{"compound": "double perovskite Ba2MgO6Te", "method": "DFT-LDA", "Voigt–Reuss–Hill shear modulus [GPa]": 86.61, "VRH Young's modulus [GPa]": 214.6, "stiffness matrix element C11 [GPa]": 222.8, "stiffness matrix element C12 [GPa]": 93.80, "stiffness matrix element C44 [GPa]": 105.5}
{"compound": "AgCl4Ga", "space_group": "I-4", "method": "MACE-MPA-0 (machine-learned potential)", "remark": "without LO-TO splitting", "maximum zone-center phonon frequency (no LO-TO splitting) [cm^-1]": 334}
{"compound": "AuKNa2O2", "space_group": "Pnnm", "method": "N12", "computed minimum vertical band gap [eV]": 2.244}
{"compound": "ordered Ba0.5Sr0.5Al2O4", "space_group": "P-31m", "method": "r2SCAN meta-GGA", "total (electronic + ionic) dielectric constant": 10}